{"compound": "VRh", "space_group": "P4/mmm", "system": "(110) surface, 9.5 Å film", "method": "vdW-DF", "density of states within about 0.2 eV of the Fermi level [states/eV per atom]": 1.131}